N vacancy in a stack of orthorhombic Hf0.5Zr0.5O2 between TiN(111) electrodes, 1.2 Å inside the electrode from interface 1, at a site bonded to 6 Ti, 6.3×10¹³ per cm² by DFT-HSE06 (remark: one site in one model; run without spin; not checked against measurements) → formation energy at the electrode's Fermi level (against N2 molecules) 3.07 eV
carbon on oxygen's site in a stack of monoclinic HfO2(010) sandwiched between TiN(001) electrodes, 9.3 Å from the electrode's outer plane at interface 1, in the monoclinic HfO2, at a site bonded to 3 Hf, 9.4×10¹³ per cm² by DFT-HSE06 (remark: one site in one model; includes a wider rearrangement of the stack; a lone defect's would differ; not checked against measurements) → formation energy at the electrode's Fermi level (against graphite and O2 molecules) 6.80 eV
O vacancy in a stack of orthorhombic Hf0.5Zr0.5O2 between W(001) electrodes, 2.0 Å from the electrode's outer plane at interface 1, at a site bonded to 2 Hf + 1 W, 7.5×10¹³ per cm² by DFT-PBEsol (remark: one site in one model; not checked against measurements) → formation energy at the electrode's Fermi level (against O2 molecules) 5.48 eV, scavenging energy to move this site's O into the electrode (negative if favourable) (between the electrode's inner atoms) 4.89 eV, energy to move this site's O to the nearer interface (negative if favourable) 0.57 eV
interstitial N in the stack Ru(0001)/amorphous SiO2/Ru(0001), with 1.1 additional O/nm², 1.0 Å from the electrode's outer plane at interface 1, 10.5×10¹³ per cm² by DFT-HSE06 (remark: one site in one model; its own relaxation would lower it; run without spin; not checked against measurements) → formation energy at the electrode's Fermi level (against N2 molecules) -1.41 eV
O interstitial in a TaN(001)/amorphous Al2O3/TaN(001) stack with 4.8 additional O per nm², 8.8 Å from the electrode's outer plane at interface 2, in the amorphous Al2O3, 8.0×10¹³ per cm² by LAK (remark: one site in one model; includes a wider rearrangement of the stack; a lone defect's would differ; only one void was searched; not checked against measurements) → formation energy at the electrode's Fermi level (against O2 molecules) -2.66 eV
interstitial H in a stack of monoclinic HfO2(010) between W(110) electrodes, 2.0 Å from the electrode's outer plane at interface 1, 9.4×10¹³ per cm² by DFT-PBEsol (remark: one site in one model; not checked against measurements) → formation energy at the electrode's Fermi level (against H2 molecules) -0.93 eV
interstitial H in a stack of amorphous Al2O3 between W(110) electrodes with 6.2 more O per nm², 1.2 Å from the electrode's outer plane at interface 1, 8.8×10¹³ per cm² by LAK (remark: one site in one model; not checked against measurements) → formation energy at the electrode's Fermi level (against H2 molecules) -0.52 eV
La-for-Al substitution in the Mo(110)/a-Al2O3/Mo(110) stack (excess O: 6.2 nm⁻²), 5.5 Å from the electrode's outer plane at interface 1, in the amorphous Al2O3, at a site bonded to 5 O, 8.9×10¹³ per cm² by DFT-r2SCAN (remark: one site in one model; the defect moves or rebonds away from this site; includes a wider rearrangement of the stack; not checked against measurements) → formation energy at the electrode's Fermi level (against double hcp La and fcc Al) -0.44 eV